DFT results

At the r2SCAN+U level, Ag2Cu3F8 (space group P-1, No. 2) shows a calculated smallest direct band-gap energy E_g,dir of 1.75 eV.
At the r2SCAN+rVV10 level, C6H9N3O5 (space group P-1) shows a calculated smallest direct band-gap energy E_g,dir of 3.08 eV.
According to HSE06, Li3CeU2S6 (space group C2/m, No. 12) has a calculated smallest direct band-gap energy E_g,dir of 0.40 eV.
At the HSE06 level, RbLiSnS2 (space group C2/m, No. 12) shows a calculated smallest direct band-gap energy E_g,dir of 2.38 eV, a calculated SOC-corrected band gap of 2.06 eV and a calculated lowest direct bandgap including spin-orbit interaction of 2.37 eV.
At the HSE06 level, LuFeH5 (space group Cmcm) shows a calculated smallest direct band-gap energy E_g,dir of 3.23 eV and a calculated SOC-corrected band gap of 3.23 eV.
At the HSE06 level, BiInSn2S5 (space group Cmc21, No. 36) shows a calculated smallest direct band-gap energy E_g,dir of 1.79 eV, a calculated SOC-corrected band gap of 1.29 eV and a calculated lowest direct bandgap including spin-orbit interaction of 1.33 eV.
According to HSE06, C28H22CuN8O6 (space group P-1, No. 2) has a calculated smallest direct band-gap energy E_g,dir of 3.22 eV.
According to r2SCAN+rVV10, C6H12CaO14P2 (space group P-1, No. 2) has a calculated smallest direct band-gap energy E_g,dir of 3.78 eV.